At the RPBE//rev-vdW-DF2 level, the reaction RuCp2* → Ru(cyclo[CCHCHCHCH])(Cp)* + H* on Ru(0001) precovered with 1.9 (Cp) per nm² (lateral cell area: 1.59 nm²) (remark: any barrier to entering the layer is left out) shows a TS energy vs. gas-phase reactant of 1.25 eV.

At the r2SCAN+rVV10//rev-vdW-DF2 level, the reaction Mo(CH2CHCH2)Cp(CO)2* → Mo(CH2CHCH2)(CO)2* + (Cp)* on Mo(110) precovered with 11.4 H per nm² (lateral cell area: 1.75 nm²) (remark: the same calculation in rev-vdW-DF2 missed its lab check on clean surfaces' barriers; a lower path may have been missed; only an estimate, as no saddle converged; DFT didn't follow the whole path) shows a TS energy vs. gas-phase reactant of -0.12 eV.

According to RPBE//rev-vdW-DF2, CF$_{2}$O* → CF$_{2}$* + O* on Rh(111) has a TS energy vs. gas-phase reactant of 1.26 eV.